Co2FeIn [Fm-3m], on the lattice of Co2FeAl by LAK → avg. Fermi velocity v_F 5.862 10⁵ m/s, maximum site-projected spin moment 2.942 μB
tetragonal Nb2PtCu [No. 123] by PBE (remark: doubtful) → avg. Fermi velocity v_F 3.087 10⁵ m/s
Ta2ZnSn [Pmmm], -0.8% biaxial strain in the (001) plane by SCAN (remark: doubtful) → avg. Fermi velocity v_F 4.723 10⁵ m/s
trigonal CoHgAsBr [No. 156] by PBEsol → avg. Fermi velocity v_F 2.963 10⁵ m/s
rock-salt EuS [Fm-3m], +1.6% uniaxial strain along [111], other dimensions held by PBEsol → avg. Fermi velocity v_F 1.463 10⁵ m/s, maximum site-projected spin moment 6.756 μB
rhombohedral IrAl3 [No. 166], -1.6% uniaxial strain along [1-100] by PBEsol (remark: doubtful) → avg. Fermi velocity v_F 6.380 10⁵ m/s
orthorhombic Zn [No. 69] by r2SCAN (remark: doubtful) → avg. Fermi velocity v_F 15.83 10⁵ m/s
tetragonal Ga2Ir [No. 123] by rSCAN (remark: doubtful) → avg. Fermi velocity v_F 7.771 10⁵ m/s
cubic WMn2Sn [No. 225] by revPBE → avg. Fermi velocity v_F 2.785 10⁵ m/s
hexagonal NiPd [No. 187] by PBE (remark: doubtful) → avg. Fermi velocity v_F 2.025 10⁵ m/s
LiCo2Sn [Fm-3m] by BLYP → avg. Fermi velocity v_F 3.293 10⁵ m/s, shear modulus (VRH average) 56.47 GPa, VRH Young's modulus 144.7 GPa, elastic stiffness constant C11 160.9 GPa, elastic stiffness constant C12 84.54 GPa, elastic stiffness constant C44 73.44 GPa
cubic Ti3Sn [No. 221] by WC (remark: doubtful) → avg. Fermi velocity v_F 1.933 10⁵ m/s
InAlAsN [Pmm2], -0.75% biaxial strain in the (001) plane by PBE+D3 → avg. Fermi velocity v_F 7.322 10⁵ m/s
tetragonal LiMg [No. 123], on the lattice of LiBi by LDA (VWN) (remark: doubtful) → avg. Fermi velocity v_F 9.215 10⁵ m/s
cubic HfSi [No. 221] by optB88-vdW (remark: doubtful) → avg. Fermi velocity v_F 3.180 10⁵ m/s
cubic Au [No. 229] by LDA → avg. Fermi velocity v_F 14.22 10⁵ m/s, elastic stiffness constant C11 186.2 GPa, elastic stiffness constant C12 196.7 GPa, elastic stiffness constant C44 78.91 GPa